First-principles data

Formula, Space group, Case, Theory, Remark, Surface energy [J/m2]
FeMnTi2, "Fm-3m, #225", "(110) slab, film thickness 8.3 Å", DFT-r2SCAN, doubtful, 2.08
Ni2Co2Fe, "I4mm, #107", "(110) slab, film thickness 7.0 Å", EAM (force field), -, 1.90
Ti2MoCu, P4/mmm, "(110) surface, 4.5 Å film", DFT-HSE06, doubtful: it includes the strain energy of another functional's geometry, 2.11
HfBe2, "P6/mmm, #191", "(11-20) slab, film thickness 15.1 Å", optB86b-vdW, doubtful: it includes the strain energy of another functional's geometry, 2.80